Simulation summary

| formula | system | theory | remark | result |
|---|---|---|---|---|
| α-cristobalite SiO2(101) surface with 4.9 single silanol groups per nm² | band of the Mo-C stretch of C bonded to Mo and O (the lower in wavenumber of 2 such; one mode per cell) at the reacting site after the step Mo(CO)6 → Mo(CO)5* + CO, 1.6 nm² supercell | r2SCAN+rVV10 | not checked against measurements; the product may have lower forms | infrared intensity (per cell, field normal to the surface) 0.4 km/mol |
| β-Si3N4(0001) with NH2 and NH coverages of 6.0 and 6.0 nm⁻² | band of the rock of NH2 bonded to Si (one mode per cell) at the reacting site after the step N-HfCl3* + NH3 → N-HfCl2(NH2)* + HCl (earlier: HfCl4 binds at N-H and loses Cl as HCl), 1.5 nm² supercell | r2SCAN+rVV10 | not checked against measurements; the product may have lower forms; less sure, as it couples to atoms that were held | infrared intensity (per cell, field normal to the surface) 15 km/mol |
| clean Si(100)-p(2×2) with buckled dimers | band of the symmetric C-H stretch of CH2 bonded to C and N (the higher in wavenumber of 2 such; one mode per cell) at the reacting site after the step Hf(NEtMe)4 → Hf(NEtMe)3* + NEtMe*, 1.2 nm² supercell | r2SCAN+rVV10 | not checked against measurements; this method's intensities are noisy on Si and Ge, and weak ones by twofold or more; the product may have lower forms | infrared intensity (per cell, field normal to the surface) 0.3 km/mol |
| hydroxylated α-Al2O3(0001), with 15.3 bridging OH per nm² | band of the antisymmetric Hf-Cl stretch of Cl bonded to Hf (one mode per cell) at the reacting site after the step O-H* + HfCl4 → O-HfCl3* + HCl, 1.4 nm² cell | DFT (PBEsol) | not checked against measurements; the product may have lower forms; less sure, as it couples to atoms that were held; rough, from few k-points | infrared intensity (per cell, summed over both in-plane directions) 82 km/mol |
| clean Ru(0001) | band of the rock of CH3 bonded to N (the highest in wavenumber of 3 such; one mode per cell) at the reacting site before the step NMe2* + H* → HNMe2 (earlier: HNMe2 dissociates at a bond to H), 1.0 nm² supercell | r2SCAN+rVV10 | not checked against measurements | infrared intensity (per cell, field normal to the surface) 5.7 km/mol |
| Ge(100)-2×1 saturated with one OH and one H per dimer (OH groups aligned on one side of the row) | band of the antisymmetric Hf-N stretch of N bonded to two C and Hf (mixed with the rock of CH3 bonded to N; one mode per cell) at the reacting site after the step O-H* + Hf(NMe2)4 → O-Hf(NMe2)3* + HNMe2, 1.3 nm² supercell | DFT (PBEsol) | not checked against measurements; the product may have lower forms; rough, from few k-points | infrared intensity (per cell, summed over both in-plane directions) 71 km/mol |
| AlN(0001), with OH on three in four of the top Al atoms and H2O on the rest | band of the wag of OH2 bonded to Al (the higher in wavenumber of 2 such; 2 modes per cell), 1.0 nm² cell | DFT (PBEsol) | not checked against measurements; the slab has an unscreened polarization field | infrared intensity (per cell, field normal to the surface) 190 km/mol |
| hydroxylated monoclinic HfO2(-111) with terminal and bridging OH densities of 2.3 and 2.3 nm⁻² respectively | band of the torsion of OH bonded to Hf (mixed with the motion of the slab's own bonds; one mode per cell) at the reacting site before the step O-H* + WF6 → O-WF5* + HF, 1.3 nm² supercell | DFT (PBEsol) | not checked against measurements; less sure, as it couples to atoms that were held; rough, from few k-points | infrared intensity (per cell, summed over both in-plane directions) 200 km/mol |